[r2SCAN+rVV10] Ga2GeTe [I-42d], at 600 K: κ_L,a = 5.0 W m-1 K-1, lattice thermal conductivity along [010] = 5.0 W m-1 K-1, phonon thermal conductivity parallel to c = 4.4 W m-1 K-1